Calculated properties

At the PBEsol level, YInGaAlP₄ (space group Pm) (remark: without LO-TO splitting) shows a highest optical phonon frequency at Γ of 423 cm-1.

According to LDA, POF (space group P2₁) (remark: without LO-TO splitting) has a highest optical phonon frequency at Γ of 882 cm-1.

According to PET-OMAD-S (machine-learned potential), cotunnite-type barium hydride (remark: without LO-TO splitting) has a highest optical phonon frequency at Γ of 948 cm-1.

According to r²SCAN, K₃BO₃ (space group P6₃/m) (remark: without LO-TO splitting) has a highest optical phonon frequency at Γ of 1231 cm-1.